Computed values

Within TM, VCr₇ (#139) (at 6 GPa) is found to have a DOS near E_F (about ±0.2 eV) of 0.572 states/eV per atom.